DFT results

N_O-H complex near the a-Al$_2$O$_3$/a-InGaZn$_4$O$_7$ interface, 2.2 Å deep in a-InGaZn$_4$O$_7$, measured from interface 1
functional: r²SCAN
remark: one site in one model; includes a wider rearrangement of the stack; the passivant doesn't stay bonded at the defect; an unsure charge correction; its depth differs with its charge; not checked against measurements
E$_b$(H) referenced to H interstitial 6.9 Å inside a-InGaZn$_4$O$_7$, bound > 0, E$_F$ = E$_V$ of a-InGaZn$_4$O$_7$: -0.52 eV